First-principles data

At the r²SCAN+SOC level, Na3PaGe2S6 [C2/m, no. 12] shows a valence spin splitting of 0.00 meV, a valence spin splitting coefficient α of 0.00 eV Å, a conduction spin splitting of 0.00 meV and a conduction spin splitting coefficient α of 0.00 eV Å.